First-principles data

When KSi₃As₃ (Pbam, No. 55) is calculated with HSE06, with r2SCAN's spin-orbit correction, the computed band-gap energy (E_g) in the PV cell is 2.02 eV.